C8H18N8O4S2 (P2_1/c, monoclinic); r2SCAN+rVV10; V/N 9 Å³ per atom